Computed values

1. wurtzite Zn0.67Mg0.33O with substitutional Li on 4.17% of cations, charge-compensated by O vacancies on 2.08% of the O sublattice, zero stress, one Zn30Mg16Li2O47 special quasirandom structure (SQS): HSE (remark: this method missed its lab check) calculated energy band gap (counting any defect levels) 3.22 eV
2. 6-layer stack of H-MoTe2 in AbA BcB CaC AbA BcB CaC stacking, stacking listed bottom to top, anions in uppercase: r2SCAN+rVV10 (remark: not checked against measurements) calculated energy band gap 0.90 eV
3. ferroelectric orthorhombic (Pca2_1) Hf0.5Zr0.5O2 with 1.56% uncompensated oxygen vacancies (per O site), (001) layer, -2% biaxial strain, one quasi-random Hf16Zr16O63 structure, lowest polarization-inversion path found with no constraint on the path, 32 formula units: HSE06 on r2SCAN+rVV10 geometries calculated energy band gap (at the transition state) 2.59 eV
4. polar Pca2₁ phase of HfO2 with 3.12 cat.% Ba and compensating vacancies on 1.56% of O sites, (001) film, equibiaxial strain -1%, one SQS realization, cell contents Hf31BaO63: r²SCAN (remark: not checked against measurements) calculated energy band gap (counting any defect levels) 4.57 eV
5. Y-doped layered hexagonal Al0.75Sc0.25N (16.7% of cation sites, layers held flat), on a wurtzite-phase (0001) template at +2% epitaxial strain, single quasirandom Al28Sc12Y8N48 supercell: DFT-LDA (remark: the same calculation in HSE06 missed its lab check) calculated energy band gap (counting any defect levels) 1.18 eV
6. bilayer van der Waals heterostructure of PtSe2 on ZrS2 in the antiparallel AbC BaC configuration, stacking order: bottom → top, anions: uppercase, in-plane lattices: strained to match: HSE06 on r2SCAN+rVV10 geometries (remark: not checked against measurements) calculated energy band gap 0.89 eV
7. anatase-type TiO2 with O-site co-doping by 1 N and 1 F per 8 formula units, lowest arrangement found, stress-free, space group Cmm2: HSE06 on r2SCAN+rVV10 geometries (remark: not checked against measurements) calculated energy band gap 2.81 eV
8. few-layer MoSe2 (N = 4, stacking order AbA BcB CbC BaB), stacking listed bottom to top, anions in uppercase: r2SCAN+rVV10 (remark: not checked against measurements) calculated energy band gap 1.12 eV